| formula | method | distance to the nearest Ag atom (at its lowest site) [Å] | height above the clean surface's outermost atom (at its lowest site) [Å] | Bader charge (at its lowest site) [e] | magnitude of its Hirshfeld spin moment (at its lowest site) [μB] | energy in the hcp hollow less that in the fcc hollow [eV] |
|---|---|---|---|---|---|---|
| one Co adatom on strained Ag(111) (ε_xx = ε_yy = +3%) | r²SCAN+rVV10 | 2.56 | 1.82 | 0.19 | 2.16 | 0.002 |